First-principles data

We ran r2SCAN+rVV10 on tetragonal CaEuBi in I4/mmm and found that its sizes of spin moments (with spin-orbit coupling, Eu) is 6.95 μB.

When KBa2PuO6 in P21/c is calculated with r2SCAN meta-GGA, the sizes of spin moments (with spin-orbit coupling, Pu) is 1.07 μB and the net spin moment (with spin-orbit coupling) is 0.97 μB per formula unit.

When orthorhombic Ti<sub>2</sub>VSn in Ama2 is calculated with r2SCAN meta-GGA, the sizes of spin moments (with spin-orbit coupling, V) is 1.80 μB.

We ran r2SCAN+rVV10 on orthorhombic Ba<sub>2</sub>MnSbSe<sub>5</sub> in Cmc2<sub>1</sub> and found that its sizes of spin moments (with spin-orbit coupling, Mn) is 3.89 μB and its net spin moment (with spin-orbit coupling) is 4.01 μB per formula unit.